First-principles data

[r²SCAN+rVV10] amorphous-phase GeSe, reaction Ge-Se + H2 → Ge-H + H-Se of one molecule with one Ge-Se bond, at one 2.4 Å bond picked for a low product, with the attacked Ge bonded to 4 Se, and the leaving Se to 2 Ge at an angle of 94° to the bond, before the molecule comes (remark: a learned potential made the glass): partial charge of the attacked germanium from Bader analysis = 0.96 e, partial charge (Bader) on the leaving Se = -0.45 e